TaNb3C2N2 [P3m1] by r²SCAN+SOC -> cell volume per atom 11.2 Å³ per atom